Computed values

Within r2SCAN+rVV10, the reaction Hf-O + HBr → Hf-Br + H-O of one molecule with one Hf-O bond in HfSiO$_4$ in the amorphous state (before the molecule arrives at one representative 2.17 Å Hf–O bond, attacked Hf coordinated by 6 O, leaving O by 3 Hf at 104° and 121° to that bond) (remark: a learned potential made the glass) is found to have a partial charge of the attacked hafnium from Bader analysis of 2.66 e and a Bader charge on the leaving O atom of -1.35 e. Within r2SCAN+rVV10, the reaction Hf-O + NH3 → Hf-NH2 + H-O of one molecule with one Hf-O bond in amorphous HfAl2O5 (at one 1.95 Å bond picked for a low transition state, with the attacked Hf bonded to 6 O, and the leaving O to 1 Al and 1 Hf at an angle of 161° to the bond, at the transition state) (remark: a learned potential made the glass; other bonds change too; the attacked bond doesn't fully break) is found to have a partial charge of the attacked hafnium from Bader analysis of 2.60 e, a Bader charge on the leaving O atom of -1.42 e, a net Bader charge on the reacting molecule's N of -1.58 e and a net Bader charge on the transferring H of 0.56 e.